According to ωB97M-V/SMD//B3LYP-D4, SiH3-H with its Si-H bond oxidized by H2O2 and F⁻ in aqueous solution (3 further explicit waters, etchant at 1 mol/L, its parts already together, multistep oxidation) (remark: this method missed its lab check) has a gas-phase electronic energy component of the Gibbs free energy of activation at 25 °C of 45.0 kJ/mol, a ΔΔG‡_solv (continuum model, 25 °C) of 46.7 kJ/mol, a ZPE correction to the activation free energy at 25 °C of -6.6 kJ/mol, a ΔH_therm contribution to ΔG‡(25 °C) of -0.5 kJ/mol and an entropic contribution (−TΔS‡) to the Gibbs free energy of activation at 25 °C of 39.0 kJ/mol. At the ωB97M-V/SMD//B3LYP-D4 level, the aqueous oxidation of the Si-Ge bond of SiH(GeH3)(OH)-GeH3 (a cluster model of SiGe) by peracetic acid with HF (3 further explicit waters, etchant at 1 mol/L, its parts already together, multistep oxidation) (remark: this method missed its lab check; ωB97M-V's barriers for Ge and SiGe are far above those from measured etch rates) shows a gas-phase electronic energy component of the Gibbs free energy of activation at 25 °C of 7.0 kJ/mol, a ΔΔG‡_solv (continuum model, 25 °C) of 17.8 kJ/mol, a ZPE correction to the activation free energy at 25 °C of -0.4 kJ/mol, a ΔH_therm contribution to ΔG‡(25 °C) of -1.6 kJ/mol and an entropic contribution (−TΔS‡) to the Gibbs free energy of activation at 25 °C of 58.6 kJ/mol. According to ωB97M-V/SMD//B3LYP-D4, the aqueous cleavage of the Si-O bond of Si(OSiH3)3-OSiH3 (a cluster model of SiO2) by H2PO4⁻ (3 further explicit waters, etchant at 1 mol/L, associative path) (remark: this method missed its lab check) has a gas-phase electronic energy component of the Gibbs free energy of activation at 25 °C of -133.7 kJ/mol, a ΔΔG‡_solv (continuum model, 25 °C) of 121.2 kJ/mol, a ZPE correction to the activation free energy at 25 °C of 2.8 kJ/mol, a ΔH_therm contribution to ΔG‡(25 °C) of -4.4 kJ/mol and an entropic contribution (−TΔS‡) to the Gibbs free energy of activation at 25 °C of 73.7 kJ/mol. At the ωB97M-V/SMD//B3LYP-D4 level, the aqueous cleavage of the P-O bond of PO(OH)2-OSi(OH)3 (a cluster model of phosphosilicate glass) by HF (3 further explicit waters, etchant at 1 mol/L, associative path) (remark: this method missed its lab check) shows a gas-phase electronic energy component of the Gibbs free energy of activation at 25 °C of 87.6 kJ/mol, a ΔΔG‡_solv (continuum model, 25 °C) of 19.6 kJ/mol, a ZPE correction to the activation free energy at 25 °C of 6.3 kJ/mol, a ΔH_therm contribution to ΔG‡(25 °C) of -4.4 kJ/mol and an entropic contribution (−TΔS‡) to the Gibbs free energy of activation at 25 °C of 10.3 kJ/mol. At the ωB97M-V/SMD//B3LYP-D4 level, the aqueous cleavage of the Si-N bond of SiF3-N(SiH3)2 (a cluster model of silicon nitride) by HF2⁻ (2 further explicit waters, etchant at 1 mol/L, associative path) (remark: this method missed its lab check; ωB97M-V's Si-N barriers are far below those from measured etch rates) shows a gas-phase electronic energy component of the Gibbs free energy of activation at 25 °C of 190.3 kJ/mol, a ΔΔG‡_solv (continuum model, 25 °C) of -163.9 kJ/mol, a ZPE correction to the activation free energy at 25 °C of 0.9 kJ/mol, a ΔH_therm contribution to ΔG‡(25 °C) of -4.9 kJ/mol and an entropic contribution (−TΔS‡) to the Gibbs free energy of activation at 25 °C of 14.9 kJ/mol. At the ωB97M-V/SMD//B3LYP-D4 level, the aqueous cleavage of the Sn-O bond of Sn(OH)2F-OSn(OH)3 (a cluster model of SnO2) by HCl (3 further explicit waters, etchant at 1 mol/L, its parts already together, a path on which the metal first binds the new group) (remark: this method missed its lab check; the metal has fewer neighbors than in many solids, so may react far more easily than its film; the metal may hold too few waters; ωB97M-V's barriers on metals are below measured ones; forms with a further bridge, which can be much lower, were left out) shows a gas-phase electronic energy component of the Gibbs free energy of activation at 25 °C of 34.9 kJ/mol, a ΔΔG‡_solv (continuum model, 25 °C) of 15.2 kJ/mol, a ZPE correction to the activation free energy at 25 °C of -1.6 kJ/mol, a ΔH_therm contribution to ΔG‡(25 °C) of -1.9 kJ/mol and an entropic contribution (−TΔS‡) to the Gibbs free energy of activation at 25 °C of 3.2 kJ/mol. At the ωB97M-V/SMD//B3LYP-D4 level, the H3PO4-mediated splitting of the Zr–O bond in the Zr(OH)3-OSi(OH)3 cluster model of zirconium silicate in aqueous media (3 further explicit waters, etchant at 1 mol/L, a path on which the metal first binds the new group) (remark: this method missed its lab check; the metal has fewer neighbors than in many solids, so may react far more easily than its film; the metal may hold too few waters; ωB97M-V's barriers on metals are below measured ones; forms with a further bridge, which can be much lower, were left out) shows a gas-phase electronic energy component of the Gibbs free energy of activation at 25 °C of 91.3 kJ/mol, a ΔΔG‡_solv (continuum model, 25 °C) of -46.0 kJ/mol, a ZPE correction to the activation free energy at 25 °C of -0.4 kJ/mol, a ΔH_therm contribution to ΔG‡(25 °C) of -2.1 kJ/mol and an entropic contribution (−TΔS‡) to the Gibbs free energy of activation at 25 °C of 4.8 kJ/mol. According to ωB97M-V/SMD//B3LYP-D4, the aqueous cleavage of the In-As bond of In(OH)2(H2O)-AsH2 (a cluster model of InAs) by HF (4 further explicit waters, etchant at 1 mol/L, a path on which the metal first binds the new group) (remark: this method missed its lab check; the metal has fewer neighbors than in many solids, so may react far more easily than its film; the metal may hold too few waters; ωB97M-V's barriers on metals are below measured ones) has a gas-phase electronic energy component of the Gibbs free energy of activation at 25 °C of 141.4 kJ/mol, a ΔΔG‡_solv (continuum model, 25 °C) of -28.0 kJ/mol, a ZPE correction to the activation free energy at 25 °C of -15.4 kJ/mol, a ΔH_therm contribution to ΔG‡(25 °C) of -1.8 kJ/mol and an entropic contribution (−TΔS‡) to the Gibbs free energy of activation at 25 °C of 4.2 kJ/mol.